{"formula": "pyrochlore Er2Mn2O7", "case": "calculated at 300 K", "xc": "r2SCAN+U", "wavenumber below which vibrational modes carry 50% of the heat current [1/cm]": 64, "wavenumber below which vibrational modes carry 90% of the heat current [1/cm]": 251}